DFT results

Crystal	Functional	Remark	Reversible work per unit area to separate the interface into two free surfaces [J/m2]	Wad (capped at 2γ_metal) [J/m2]	Contact angle (CA) [degrees]
Au(111) in contact with Al-terminated Ti2AlN(0001)	r²SCAN+rVV10	this method failed its lab check	3.47	2.45	0